DFT results

Task: estimate the HSE06 hybrid DFT result for rhombohedral KSiBH6 (R3m, rhombohedral).
Answer: calculated minimum direct band gap 6.13 eV

Task: estimate the HSE06 hybrid DFT result for LaBiCu2S4 (Pm).
Answer: calculated minimum direct band gap 1.87 eV

Task: estimate the HSE06 hybrid DFT result for triclinic ZnP5S3 (P-1, triclinic).
Answer: calculated minimum direct band gap 1.70 eV

Q: What does HSE06 hybrid DFT give for SiPCl (Pnnm)?
A: The calculated minimum direct band gap is 3.27 eV.

Task: estimate the HSE06 hybrid DFT result for orthorhombic Rb2Zn3Te4 (C222, orthorhombic).
Answer: calculated minimum direct band gap 2.25 eV

Task: estimate the HSE06 hybrid DFT result for tetragonal CuAlGeSiAs4 (I-4, tetragonal).
Answer: calculated minimum direct band gap 1.50 eV

Task: estimate the HSE06 hybrid DFT result for orthorhombic Ag2Bi2SeS3 (Imm2, orthorhombic).
Answer: calculated minimum direct band gap 0.90 eV, ρ_calc 7.04 g/cm³ and energy relative to competing phases 44 meV/atom

Task: estimate the HSE06 hybrid DFT result for rhombohedral LuSF (R-3m, rhombohedral).
Answer: calculated minimum direct band gap 4.46 eV

Task: estimate the HSE06 hybrid DFT result for rhombohedral Ba2BN2Cl (R-3m, rhombohedral).
Answer: calculated minimum direct band gap 4.08 eV

Q: What does r²SCAN+rVV10 give for hexagonal TlBaLaCl6 (P-6, hexagonal)?
A: The calculated minimum direct band gap is 3.86 eV.

Task: estimate the HSE06 hybrid DFT result for hexagonal NaLiZn2P2 (P63mc, hexagonal).
Answer: calculated minimum direct band gap 1.73 eV

Q: What does r2SCAN meta-GGA give for tetragonal PrTbO2Te (P4/mmm, tetragonal) (remark: 4f levels left out)?
A: The calculated minimum direct band gap is 2.27 eV.